{"compound": "NbV2Mo2", "space_group": "R-3m", "method": "DFT-r2SCAN", "volume [Å³/atom]": 15.1}
{"compound": "Ru2Rh", "space_group": "Cmcm", "method": "DFT-r2SCAN", "bulk modulus [GPa]": 319}
{"compound": "Nb3I7Cl", "space_group": "P3m1", "method": "r2SCAN+rVV10", "hole mass (in the ab plane) [m_e]": 1.5}
{"compound": "NaCl-type TmP", "method": "DFT-r2SCAN", "shear modulus [GPa]": 70.7, "Young's modulus [GPa]": 170, "Poisson ratio": 0.20, "density [g/cm³]": 7.66, "hydrostatic bulk modulus [GPa]": 96.1, "universal anisotropy index": 0.38, "measured": "density 7.669 g/cm³ (X-ray)"}